SnSi2Ge3 (P3m1) by PET-OMat-S (machine-learned potential) => C44 34.57 GPa
LiAg3O2 (R-3m) by GGA-PBE => C44 7.42 GPa
Li2HCl (R-3m) by PET-MAD-S 1.6 (machine-learned potential) => C44 18.05 GPa
ordered MoS0.5Se1.25Te0.25 (P3m1) by PET-OMat-S+D3(BJ) (machine-learned potential) => C44 17.46 GPa, ν_VRH 0.249
ordered Hg0.5Cd0.5Te (P-4m2) by GGA-PBEsol (remark: doubtful) => C44 15.89 GPa, ν_VRH 0.379, polycrystalline longitudinal sound velocity 2.868 km/s, polycrystalline shear wave velocity 1.266 km/s, Debye temperature from elastic constants 130.8 K
ordered CdTe0.25Se0.5S0.25 (P-42m) by Stillinger-Weber (force field) => C44 33.69 GPa, maximum phonon frequency at Γ (simulation cell) 341.0 cm^-1, ν_VRH 0.263, polycrystalline longitudinal sound velocity 4.040 km/s, polycrystalline shear wave velocity 2.291 km/s, Debye temperature from elastic constants 248.5 K
CuAgSrSi (R3m) by PET-MAD-S 1.6 (machine-learned potential) => C44 22.22 GPa, ν_VRH 0.280, polycrystalline longitudinal sound velocity 4.183 km/s, polycrystalline shear wave velocity 2.314 km/s, Debye temperature from elastic constants 276.3 K
Zn2AsI (P3m1) by PET-MAD-S 1.6 (machine-learned potential) => C44 8.57 GPa
ordered AlAs0.5P0.5 (Cm) by MACE-MPA-0+D3(BJ) (machine-learned potential) => C44 34.00 GPa
Bi4Te3Se3 (R-3m) by PET-MAD-S 1.6+D3(BJ) (machine-learned potential) => C44 19.72 GPa, ν_VRH 0.273
AsI3 (R-3) by PET-OMAD-S+D3(BJ) (machine-learned potential) => C44 10.81 GPa, ν_VRH 0.246
chalcopyrite MgSiAs2 (I-42d) by r²SCAN => C44 47.83 GPa, ν_VRH 0.289, polycrystalline longitudinal sound velocity 5.530 km/s, polycrystalline shear wave velocity 3.014 km/s, Debye temperature from elastic constants 350.0 K
CoRuSi2 (P4/mmm) by PET-OMat-S (machine-learned potential) => C44 87.88 GPa
ordered In0.5Al0.5GaO3 (R3) by r²SCAN => C44 83.55 GPa, maximum phonon frequency at Γ (simulation cell) 689.5 cm^-1, E_mix (ref. InAl3O6 and InGa3O6, both R3) 1.772 meV atom⁻¹, ν_VRH 0.307, polycrystalline longitudinal sound velocity 7.463 km/s, polycrystalline shear wave velocity 3.941 km/s
ordered Cd0.5Zn0.5Sn0.5Ge0.5O3 (R3) by SevenNet-0 (machine-learned potential) => C44 22.91 GPa, maximum phonon frequency at Γ (simulation cell) 610.3 cm^-1, ν_VRH 0.312, polycrystalline longitudinal sound velocity 4.806 km/s, polycrystalline shear wave velocity 2.514 km/s, Debye temperature from elastic constants 358.5 K
Mo3TiN4 (P-3m1) by PET-OMAD-S (machine-learned potential) => C44 212.1 GPa